Calculated properties

crystal  symmetry  system  theory  remark  result  experiment
MoPd2  No. 63  -  N12  -  volume 14.7 Å³ per atom  -
Fe5MnSi2  No. 115  -  r2SCAN meta-GGA  doubtful: it relaxed to a cell whose proportions differ from the given one's by over 8%  density of states within about 0.2 eV of the Fermi level 0.626 states/eV per atom; spin polarisation near the Fermi level -30.27 %; largest spin moment on one atom 3.004 μB  -
In3Se  No. 166  -  DFT-LDA  doubtful: it includes the strain energy of another functional's geometry  energy relative to the Imm2 structure -40.87 meV/atom  -
TiRuBr6  No. 162  (0001) in-plane biaxial strain of -0.5%  HLE17  -  calculated smallest direct gap 0.809 eV  -
Ni5Si  No. 12  -  PBEsol+DMFT  -  largest lasting moment of a d shell in the paramagnet 0.167 μB; largest instantaneous moment of a d shell 1.018 μB; mass enhancement of the quasiparticles 1.687  -
Sr2NiO4  No. 139  FM  HSE06 hybrid DFT  -  calculated band gap 0.00 eV  -
VTiSe3Te  No. 6  -  rev-vdW-DF2  -  net moment 0.19 μB per atom  -
zircon-type LuPO4  I41/amd  -  HSE06+BSE  doubtful  binding energy of the lowest direct exciton 2.857 eV; energy of the lowest bright exciton 5.190 eV; onset of strong absorption (10 per μm) 5.254 eV; reflectance at 589 nm 8.540 %; refractive index at 589 nm 1.826  refractive index = 1.855 (at 589 nm, along c)
Y2Nb3FeGe4  C222  -  v2-sregTM  -  density of states within about 0.2 eV of the Fermi level 0.462 states/eV per atom; spin polarisation near the Fermi level 35.03 %; largest spin moment on one atom 2.476 μB  -
ZrTaSTe3  No. 156  (0001) in-plane biaxial strain of +1.5%  r2SCAN+rVV10  -  calculated band gap 0.00 eV  -
Nb5In2Sn  No. 139  -  SevenNet-l3i5 (machine-learned potential)  -  lowest optical phonon at the zone centre (negative if imaginary) 78.72 cm⁻¹  -
C17H15NO4  No. 1  -  PBEsol+D3(BJ)  doubtful: it includes the strain energy of another functional's geometry  energy of formation -0.05 eV per atom  -
MgHgS2  Cm  -2% biaxial strain in the (001) plane  DFT-LDA  -  energy relative to the unstrained cell 3.459 meV/atom; mean in-plane stress, positive in tension -1.175 GPa  -
C5N4  R3c  at 1 GPa  DD-r2SCANH  -  calculated band gap 9.57 eV  -
C2H6IAs  No. 61  -  optB88-vdW  -  mean electron mass 1.28 electron masses  -
CuMo7  P4/mmm  -  r2SCAN meta-GGA  -  density of states within about 0.2 eV of the Fermi level 0.827 states/eV per atom  -